A C atom (bonded to 3 H and N; one of 8 alike) of intact adsorbed Sn(NMe2)4 on pristine NiSi(010) in the Pnma setting with b as the smallest lattice parameter (surface coverage 0.44 nm⁻²) was studied in r2SCAN ΔSCF on r2SCAN+rVV10 geometries (remark: not checked against measurements; the thin slab distorts; the surface is metastable, as it has a lower form; at best metastable, as a reacted form is lower), where its ΔE$_B$(C 1s), initial-state part (vs. C bound to 3 H and N in gas-phase Sn(NMe2)4, adsorbate-free surface WF added) equals 0.40 eV.
Within BEEF-vdW on rev-vdW-DF2 geometries, an ordered monolayer of the thiol C7H8S (R-SH → RS* + H*, R = benzyl, H* on a surface anion) on bare rutile SnO$_2$(110) (remark: this kind of calculation missed its lab check; sensitive to the slab's thickness) is found to have a coverage Γ of lowest E per molecule (tested at 2.33, 3.11 and 4.66) of 2.33 molecules/nm².